## Sc12FeRu17Sn6 (P-31m)
TM results
electronic density of states near the Fermi level (within about 0.4 eV): 0.711 states/eV per atom
spin polarisation in the vicinity of the Fermi level: -4.66 %
maximum local spin moment: 2.357 μ_B

## Fe$_2$Zr$_2$CSi$_2$ (#12), (100) face, 7.9 Å film
PBEsol+DMFT results
maximum dynamically screened moment of a d shell in the paramagnetic state: 1.603 μ_B
instantaneous d-shell moment (maximum over sites): 2.189 μ_B
mass enhancement m*/m: 2.637

## Sr$_3$V$_2$O$_8$ (#166), point defect P$_{\mathrm{O}}$ (5-fold site), 1 in 32
PBEsol results
total spin moment m$_s$ of the cell: 1 μ_B
maximum local spin moment: 0.378 μ_B

## WMo$_3$S$_6$Se$_2$ (#44)
mTASK results
calculated widest band gap in the vicinity of the Fermi level: 0.933 eV
calculated energy gap between occupied and unoccupied states: 0.933 eV

## NbMoS2Se2, As substituting for S (next to 1 Mo and 2 Nb) in a sheet, 1 in 12
PET-OMAD-S (machine-learned potential) results
substitutional energy: 1.96 eV

## GaAlP$_2$ (#12)
HSE06 results
min. internuclear distance: 2.202 Å

## Cs$_2$AuBi (#63), neutral point defect V$_{\mathrm{Cs}}$, 32-atom cell, from the pure elements
r2SCAN+D3(BJ)-ATM results
energy of formation: 1.60 eV

## Np (#129), (100) face, 6.8 Å film
PBEsol results
electronic density of states near the Fermi level (within about 0.2 eV): 3.152 states/eV per atom